| compound | space group | case | method | remark | result |
|---|---|---|---|---|---|
| RbK3Au2P2 | Pm | neutral Rb-on-Au antisite, 32-atom cell | revPBE0 | - | calculated widest DOS gap near the Fermi level E_F 2.013 eV; calculated energy separation between the highest filled and lowest empty states 2.013 eV |
| hexagonal Ca₂VIr₃ intermetallic | P6₃/mmc | neutral vacant vanadium site, 36-atom cell | optB88-vdW | - | DOS near E_F (about ±0.4 eV) 0.724 states/eV per atom |
| Ca2Pt3NiGe4 | C222 | Pb substituting for Ge (site 2 of 3), 1 in 12 | DFT-PBEsol | - | ΔE_sub 1.3 eV |
| monoclinic V₆C₅ | C2/m | neutral vacant carbon site (site 1 of 3), 33-atom cell, C-rich | DFT-PBEsol | - | defect formation energy 1.6 eV |
| orthorhombic Pu (010) | Fddd | 4.1 Å film | DFT (r2SCAN) | - | surface energy γ 2.1 J/m2 |
| orthorhombic ordered Hg₀.₇₅Zn₀.₂₅Se₀.₂₅Te₀.₇₅ | Pmm2 | substitutional indium on the mercury site (next to 2 Se and 2 Te), 1 in 12 | WC | - | calculated energy separation between the highest filled and lowest empty states 0.000 eV |
| monoclinic lead palladium chloride (Pb₂PdCl₆) | P2₁/c | (001) face, 4.0 Å film | hybrid DFT (HSE06) | - | calculated bandgap 3.3 eV |
| trigonal palladium nickel indium antimonide (PdNi₂InSb) | P3m1 | - | hybrid DFT (HSE06) | doubtful: it includes the strain energy of another functional's geometry | enthalpy of formation -0.4 eV atom⁻¹ |
| tetragonal La₄AsTe₇ | P-4m2 | - | DFT-PBEsol | doubtful | DOS near E_F (about ±0.4 eV) 0.231 states/eV per atom |
| cubic sodium lanthanum osmium hydride (NaLaOsH₆) | F-43m | - | r2SCAN+rVV10 | - | calculated widest DOS gap near the Fermi level E_F 2.835 eV; calculated energy separation between the highest filled and lowest empty states 2.835 eV |
| trigonal ZrNb₂CN₂ (10-10) | P-3m1 | 8.2 Å film | optB88-vdW | doubtful: it includes the strain energy of another functional's geometry | surface energy γ 2.6 J/m2 |
| SiAs | - | neutral vacant silicon site (site 3 of 3) in a sheet, 36-atom cell, As-rich | DFT (LDA) | doubtful: it includes the strain energy of another functional's geometry | defect formation energy 2.1 eV |
| cubic Mg₆SiO₈ | Fm-3m | neutral silicon-on-magnesium antisite defect, 60-atom cell | HLE16 | - | calculated widest DOS gap near the Fermi level E_F 3.191 eV; calculated energy separation between the highest filled and lowest empty states 3.149 eV |
| Mn2GaGe | I4mm | - | DFT (r2SCAN) | - | DOS near E_F (about ±0.2 eV) 0.510 states/eV per atom; average band velocity magnitude at E_F 5.404 10⁵ m/s; spin polarisation of the electronic states near the Fermi level -11.08 %; maximum atom-resolved spin moment 3.599 Bohr magnetons |
| ZrRhAu | I4mm | Cu substituting for Rh, 1 in 9 | DFT-PBEsol | - | DOS near E_F (about ±0.4 eV) 0.527 states/eV per atom |
| cubic aluminum silicide (Al₁₂Si) | Im-3 | (001) face, 3.8 Å film | HISS | doubtful: it includes the strain energy of another functional's geometry | surface energy γ 1.0 J/m2 |
| PtCu2Al | I-4m2 | (100) surface, 5.6 Å film | r2SCAN+SOC | - | work function φ 4.7 eV |
| monoclinic Sn₄Ge₃Si₅ | Pm | substitutional magnesium on the tin site (next to 2 Si and 2 Sn), 1 in 8 | WC | doubtful: it includes the strain energy of another functional's geometry | ΔE_sub 0.5 eV |
| triclinic ordered Zn₀.₂₅Cd₀.₇₅Te | P1 | - | SOGGA | doubtful: it includes the strain energy of another functional's geometry | energy relative to the composition-weighted average of ZnTe and CdTe in their I4/m forms 5.926 meV per atom |
| orthorhombic ordered Mg₀.₂Cd₀.₄Zn₀.₄S | Imm2 | - | DFT (r2SCAN) | - | average volume per atom 22 Å³ per atom |
| CrMn2Pt | P4/mmm | - | DFT-PBEsol | doubtful | DOS near E_F (about ±0.4 eV) 0.944 states/eV per atom; spin polarisation of the electronic states near the Fermi level -28.77 %; shear modulus (VRH average) 137.3 GPa; aggregate Young's modulus Y (VRH) 328.0 GPa; stiffness matrix element C11 284.4 GPa; stiffness matrix element C12 114.1 GPa |
| Rb3Ag3SbSe8 | P1 | middle pair | DFT (r2SCAN) | - | shortest Sb–Sb distance 2.936 Å |
| tetragonal NiZrGeAs | P4/nmm | substitutional aluminum on the nickel site, 1 in 8 | BEEF-vdW | doubtful: it includes the strain energy of another functional's geometry | ΔE_sub 0.0 eV |
| tetragonal NaZnHgGaO₄ | I-4 | - | DFT (LDA) | - | enthalpy of formation -1.6 eV atom⁻¹ |
| rhombohedral Mg₂RhAl₃ intermetallic | R-3m | substitutional gold on the rhodium site, 1 in 4 | PBEsol+DMFT | - | long-time d-shell moment in the paramagnet (maximum over sites) 0.000 Bohr magnetons; largest instantaneous d-shell moment m_inst 1.044 Bohr magnetons |
| trigonal rubidium thallium sulfide (RbTlS) | P3m1 | (11-20) face, 10.7 Å film | HISS | - | E_vac − E_CBM 2.0 eV |
| CsRb4Br5 | I4/mmm | (001) surface, 17.3 Å film | DFT (r2SCAN) | - | valence band maximum below the vacuum level 6.1 eV |
| rhombohedral cobalt nickel oxide (Co₃NiO₈) | R-3m | nanosheet, 1 layer | DFT (LDA) | - | net magnetic moment μ 0.2 Bohr magnetons per atom |
| rhombohedral sodium yttrium thallium bromide (Na₂YTlBr₆) | R3 | substitutional lead on the thallium site, 1 in 4 | hybrid DFT (HSE06) | - | calculated widest DOS gap near the Fermi level E_F 2.870 eV; calculated energy separation between the highest filled and lowest empty states 1.778 eV; net spin magnetic moment per cell 1 Bohr magnetons; maximum atom-resolved spin moment 0.418 Bohr magnetons |
| trigonal silver manganese titanium selenide (Ag₂Mn₂TiSe₆) | P-31m | - | DFT (r2SCAN) | - | enthalpy of formation -0.7 eV atom⁻¹ |
| hexagonal zirconium tantalum molybdenum sulfide (ZrTaMo₂S₈) | P-6m2 | - | rMS-RPBEl | - | DOS near E_F (about ±0.4 eV) 0.284 states/eV per atom |
| monoclinic scandium zirconium nitride (Sc₂Zr₂N₃) | C2/m | (001) face, 16.3 Å film | r2SCAN+SOC | - | work function φ 3.5 eV |